TiHf2C3 in P-3m1, neutral titanium vacancy (VTi), 24 atoms per supercell by GGA-PBEsol → electronic density of states near the Fermi level (within about 0.4 eV) 0.286 states/eV per atom
GeSi3 in P3m1, neutral germanium-on-silicon antisite (GeSi) (site 6 of 9), 36 atoms per supercell by GGA-PBE → average outward movement of the atoms coordinating the defect site 0.044 Å, maximum atomic displacement in the host lattice 0.049 Å